DFT results

RPBE//rev-vdW-DF2 predicts that the reaction Si(CH3)(N(C(CH3)(NCH3))(CH3))* → SiN(C(CH3)(NCH3))(CH3)* + CH3* on Ni(111) has a forward activation barrier from the adsorbed reactant of 0.96 eV.
r2SCAN+rVV10//rev-vdW-DF2 gives HCOOH* → COOH* + H* on Ru(0001) with 1.9 chd per nm² (1.59 nm² cell, chd: 1,3-cyclohexadiene) (remark: the same calculation in rev-vdW-DF2 missed its lab check on clean surfaces' barriers) a forward activation barrier from the adsorbed reactant of 0.10 eV and a reverse barrier height, E_b,rev, from products at infinite separation on the surface of 1.14 eV.
rev-vdW-DF2 gives *CH₃CH₂OH → *CH₃CHOH + *H on PF₃*-precovered Rh(111), 3.0 PF₃* nm⁻² (supercell area of 1.01 nm²) (remark: this method missed its lab check on clean surfaces' barriers) a forward activation barrier from the adsorbed reactant of 0.63 eV, a reverse barrier height, E_b,rev, from products at infinite separation on the surface of 0.80 eV and a ΔΔE_TS (covered − clean, each vs. gas phase) of -0.17 eV.
rev-vdW-DF2 predicts that the reaction Hf(N(CH3)2)2(NH3)(Cp)* → Hf(HN(CH3)2)(N(CH3)2)(NH2)(Cp)* on Hf/N-terminated HfN(100) (remark: this method missed its lab check; a much lower path may exist; further bonds break past the saddle) has a forward activation barrier from the adsorbed reactant of 1.27 eV.
r2SCAN+rVV10//rev-vdW-DF2 gives the reaction Ru(tmm)(CO)3* → Ru(tmm)(CO)2* + CO* on Al-terminated RuAl(100) precovered with 3.1 CH3CH(CH2)CH3 per nm² (1.61 nm² cell, tmm: trimethylenemethane) (remark: the same calculation in rev-vdW-DF2 missed its lab check on clean surfaces' barriers) a forward activation barrier from the adsorbed reactant of 0.31 eV and a ΔΔE_TS (covered − clean, each vs. gas phase) of 0.31 eV.
rev-vdW-DF2 gives AlH₂I* → AlHI* + H* on the Al-terminated Ni₂Al₃(101̄1) surface (remark: this method missed its lab check) a forward activation barrier from the adsorbed reactant of 0.52 eV and a transition-state energy referenced to the vapor-phase reactant of -1.99 eV.
optB88-vdW//rev-vdW-DF2 predicts that bond cleavage in CH₃OH* to yield CH₃O* and H* on Ir(211) with an acetylacetonate adlayer of 1.6 ligands nm⁻² (1.82 nm² cell, acac: acetylacetonate) (remark: the same calculation in rev-vdW-DF2 missed its lab check on clean surfaces' barriers; the layer has a lower arrangement that the search missed; the barrier may be too high, as the path starts above the reactants' lowest state; the search may have missed a lower arrangement of the layer) has a forward activation barrier from the adsorbed reactant of 0.90 eV and a reverse barrier height, E_b,rev, from products at infinite separation on the surface of 1.38 eV.
RPBE//rev-vdW-DF2 gives the reaction H₂* → 2 H* on Al/Rh-terminated RhAl(110) precovered with 4.9 I per nm² (supercell area of 1.01 nm²) a forward activation barrier from the adsorbed reactant of 0.06 eV, a reverse barrier height, E_b,rev, from products at infinite separation on the surface of 0.53 eV, a transition-state energy referenced to the vapor-phase reactant of 0.13 eV and a ΔΔE_TS (covered − clean, each vs. gas phase) of 0.41 eV.
rev-vdW-DF2 predicts that the reaction SiCl2N(CH3)2* → N(CH3)2* + SiCl2* on Si-terminated Mo5Si3(110) (remark: this method missed its lab check) has a forward activation barrier from the adsorbed reactant of 0.60 eV.
RPBE//rev-vdW-DF2 gives Co(CH₂CHCH₂)(CO)₃* → Co(CO)₃* + CH₂CHCH₂* on I-precovered, Si-terminated CoSi₂(111) (6.1 I/nm²) (supercell area of 1.49 nm²) (remark: the barrier may be far too high, as the path may not begin at the reactant's lowest pose; the layer rearranges into a higher form than its reference, and a lower one may exist; the search may have missed a lower arrangement of the layer; a lower path may have been missed; the reactant is unbound in this method, so this means little) a forward activation barrier from the adsorbed reactant of 3.42 eV.
optB88-vdW//rev-vdW-DF2 gives the reaction Al(N(CH3)2)2(acac)* → Al(N(CH3)2)2* + acac* on Al-terminated NiAl(100) (acac: acetylacetonate) (remark: the same calculation in rev-vdW-DF2 missed its lab check; DFT didn't follow the whole path) a forward activation barrier from the adsorbed reactant of 1.09 eV and a transition-state energy referenced to the vapor-phase reactant of -3.18 eV.
rev-vdW-DF2 gives Si₂Cl₆* → SiCl₂SiCl₃* + Cl* on Si-terminated C54-TiSi₂(111) with preadsorbed C₆H₆ at 1.7 nm⁻² (supercell area of 1.82 nm²) (remark: this method missed its lab check on clean surfaces' barriers) a forward activation barrier from the adsorbed reactant of 0.32 eV and a transition-state energy referenced to the vapor-phase reactant of -0.40 eV.
r2SCAN+rVV10//rev-vdW-DF2 predicts that MoI₄* → MoI₃* + I* on Si-terminated tetragonal MoSi₂(112) with 16.9 preadsorbed Si atoms/nm² (supercell area of 1.24 nm²) (remark: the same calculation in rev-vdW-DF2 missed its lab check on clean surfaces' barriers; the surface itself rearranges; the layer rearranges into a lower form than its reference; the layer has a lower arrangement that the search missed; counts from the reactant's rearranged layer) has a forward activation barrier from the adsorbed reactant of 0.26 eV.
optB88-vdW//rev-vdW-DF2 predicts that the surface reaction IrF₆(ads) → IrF₅(ads) + F(ads) on Al/Ir-terminated IrAl(110) initially covered with CH₃CH(CH₂)CH₃ at 2.9 per nm² (supercell area of 1.02 nm²) (remark: the same calculation in rev-vdW-DF2 missed its lab check on clean surfaces' barriers) has a forward activation barrier from the adsorbed reactant of 0.13 eV.
optB88-vdW//rev-vdW-DF2 predicts that the reaction Al(CH3CH(CH2)CH3)3* → Al(CH3CH(CH2)CH3)2* + CH3CH(CH2)CH3* on Al-terminated θ-CuAl2(001) precovered with 5.5 I per nm² (supercell area of 1.83 nm²) (remark: the same calculation in rev-vdW-DF2 missed its lab check on clean surfaces' barriers; it may split as it lands; the surface itself rearranges; the layer rearranges into a higher form than its reference, and a lower one may exist; the search may have missed a lower arrangement of the layer; only an estimate, as no saddle converged) has a forward activation barrier from the adsorbed reactant of 0.87 eV.
optB88-vdW//rev-vdW-DF2 gives the reaction NH3* → NH2* + H* on Al/Cu-terminated η2-CuAl(001) (axes b < c < a) (remark: the same calculation in rev-vdW-DF2 missed its lab check) a forward activation barrier from the adsorbed reactant of 0.86 eV and a transition-state energy referenced to the vapor-phase reactant of -0.26 eV.
optB88-vdW//rev-vdW-DF2 gives Al(CH₃)₃F(ads) → Al(CH₃)₂F(ads) + CH₃(ads) on Mo(321) (remark: the same calculation in rev-vdW-DF2 missed its lab check; a bond is so stretched that an adsorbate may be little more than its pieces) a forward activation barrier from the adsorbed reactant of 0.03 eV.
RPBE//rev-vdW-DF2 predicts that the reaction Si2H6* → SiH3SiH2* + H* on Ni/Si-terminated NiSi(111) precovered with 8.6 CO per nm² (1.16 nm² cell) (remark: the surface itself rearranges; the layer rearranges into a higher form than its reference, and a lower one may exist; the reactant is unbound in this method, so this means little) has a forward activation barrier from the adsorbed reactant of 1.54 eV.
RPBE//rev-vdW-DF2 predicts that the reaction (MeCp)* → cyclo[C(CH2)CHCHCHCH]* + H* on Si-terminated HfSi(210) (axes b < c < a) has a forward activation barrier from the adsorbed reactant of 1.30 eV.
rev-vdW-DF2 gives Mo((CH₃)₃CN)2(NH₃)* → Mo((CH₃)₃CN)2(NH₂)* + H* on Mo/N-terminated β-Mo₂N(001) (remark: this method missed its lab check; the program warned about an electronic state) a forward activation barrier from the adsorbed reactant of 0.89 eV.
RPBE//rev-vdW-DF2 gives the surface reaction SiHI₃* → SiHI₂* + I* on nickel-terminated δ-Ni₂Si(100) (axes b < a < c) precovered with 15.3 silicon atoms/nm² (supercell area of 1.05 nm²) (remark: the reactant is unbound in this method, so this means little) a forward activation barrier from the adsorbed reactant of 0.28 eV.
rev-vdW-DF2 predicts that the reaction NH2NH* → NH2* + NH* on Pt(111) (remark: this method missed its lab check) has a forward activation barrier from the adsorbed reactant of 0.95 eV.
RPBE//rev-vdW-DF2 gives the reaction SiH2I2* → SiH2I* + I* on Si-terminated NbSi2(10-12) precovered with 5.2 I per nm² (1.53 nm² cell) (remark: the surface itself rearranges; a lower path, on which other bonds change too, may exist; the reactant is unbound in this method, so this means little) a forward activation barrier from the adsorbed reactant of 1.49 eV.